DFT results

At the r2SCAN+rVV10 level, alpha-calcium fluoride shows a bulk modulus of 93 GPa. When it is measured, the bulk modulus is 83 GPa (fluorite). According to r2SCAN+U, Ni3(BO3)2 (nickel orthoborate) (Pnnm, orthorhombic) has a bulk modulus of 168 GPa. At the r²SCAN level, AuSc15O16(SeO3)8 (P1, triclinic) shows a bulk modulus of 92 GPa. At the r²SCAN level, YPtIn2 (Cmcm, orthorhombic) shows a bulk modulus of 101 GPa. According to r2SCAN+rVV10, Ba2PCl (R-3m) has a bulk modulus of 32 GPa. According to r²SCAN, AlSi10C12P (P3, trigonal) has a bulk modulus of 224 GPa. At the r2SCAN+rVV10 level, CdInGaS4 (I-4, tetragonal) shows a bulk modulus of 40 GPa. At the r²SCAN level, In3GaO6 (R-3) shows a bulk modulus of 177 GPa. At the r²SCAN level, Y2Tc2O7 (Fd-3m, cubic) shows a bulk modulus of 202 GPa. According to r2SCAN+rVV10, PbCd14Te16 (P-42m) has a bulk modulus of 37 GPa. At the r²SCAN level, Pt2Zr5N4 (P-3m1, trigonal) shows a bulk modulus of 220 GPa. According to r2SCAN+rVV10, YGa3Te6 (P-31c) has a bulk modulus of 13 GPa.